DFT results

| crystal | case | theory | shortest bond from adsorbate Si to surface Rh [Å] | shortest bond from adsorbate Si to surface Si [Å] |
|---|---|---|---|---|
| silicon adatom on silicon-precovered rhodium (211) (3.7 × 10¹⁴ preadsorbed atoms/cm²) | 1.07 nm² cell | rev-vdW-DF2 | 2.44 | 2.73 |